r2SCAN+rVV10 run on Ge2Sn3Te6 [R-3m] finished: real part of the dielectric function at 633 nm = 19, imaginary part of the dielectric function at 633 nm = 44
r²SCAN run on Al3C4U2 [P63/mmc] finished: real part of the dielectric function at 633 nm = 11, imaginary part of the dielectric function at 633 nm = 9.9
r²SCAN run on S3SrY2 [Immm] finished: real part of the dielectric function at 633 nm = -3.2, imaginary part of the dielectric function at 633 nm = 1.3
r²SCAN run on AuRhSe3Sn [Cmcm] finished: real part of the dielectric function at 633 nm = 5.8, imaginary part of the dielectric function at 633 nm = 18
r²SCAN run on Sc2PtAu [Fm-3m] finished: real part of the dielectric function at 633 nm = -4.5, imaginary part of the dielectric function at 633 nm = 5.0
r²SCAN run on LaMg2Pd4Zn [R-3m] finished: real part of the dielectric function at 633 nm = -11, imaginary part of the dielectric function at 633 nm = 10
r²SCAN run on Au2Ca3Sn2 [C2/m] finished: real part of the dielectric function at 633 nm = 5.5, imaginary part of the dielectric function at 633 nm = 19
r²SCAN run on ordered Hf0.8Ti0.2C [I4/m] finished: real part of the dielectric function at 633 nm = 4.0, imaginary part of the dielectric function at 633 nm = 15
r²SCAN run on MoTiVZn [P4mm] finished: real part of the dielectric function at 633 nm = 4.1, imaginary part of the dielectric function at 633 nm = 32
r²SCAN run on Ti2Ru [I4/mmm] finished: real part of the dielectric function at 633 nm = 14, imaginary part of the dielectric function at 633 nm = 35
r²SCAN run on As2Ni8Si [C2/m] finished: real part of the dielectric function at 633 nm = -4.4, imaginary part of the dielectric function at 633 nm = 18
r²SCAN run on PdV5W4 [P4/mmm] finished: real part of the dielectric function at 633 nm = -7.1, imaginary part of the dielectric function at 633 nm = 24
r²SCAN run on BaPt2Sb2 [P4/nmm] finished: real part of the dielectric function at 633 nm = -3.3, imaginary part of the dielectric function at 633 nm = 13
r2SCAN+rVV10 run on TiNb2S6 [C2/m] finished: real part of the dielectric function at 633 nm = 0.91, imaginary part of the dielectric function at 633 nm = 9.8
r²SCAN run on In2LiRu [Fm-3m] finished: real part of the dielectric function at 633 nm = -6.0, imaginary part of the dielectric function at 633 nm = 13
r²SCAN run on AuNb5Pt4 [P4/mmm] finished: real part of the dielectric function at 633 nm = -9.3, imaginary part of the dielectric function at 633 nm = 29
r²SCAN run on GaIr5Mg2Si2 [P4/mbm] finished: real part of the dielectric function at 633 nm = -1.5, imaginary part of the dielectric function at 633 nm = 14
r²SCAN run on LaZrNi2 [P4/mmm] finished: real part of the dielectric function at 633 nm = -0.34, imaginary part of the dielectric function at 633 nm = 17
r²SCAN run on Al12Ni6Sr [R-3m] finished: real part of the dielectric function at 633 nm = -1.3, imaginary part of the dielectric function at 633 nm = 28
r²SCAN run on Ga5MgPt [P4/mmm] finished: real part of the dielectric function at 633 nm = -21, imaginary part of the dielectric function at 633 nm = 26
r²SCAN run on As2SiZr [Pm] finished: real part of the dielectric function at 633 nm = 22, imaginary part of the dielectric function at 633 nm = 16
r²SCAN run on Ga4Ni2Zn [R-3m] finished: real part of the dielectric function at 633 nm = -7.0, imaginary part of the dielectric function at 633 nm = 16
r²SCAN run on Sc2Rh6P [Fm-3m] finished: real part of the dielectric function at 633 nm = 1.5, imaginary part of the dielectric function at 633 nm = 32
r²SCAN run on Au6LaY2 [Immm] finished: real part of the dielectric function at 633 nm = -4.4, imaginary part of the dielectric function at 633 nm = 11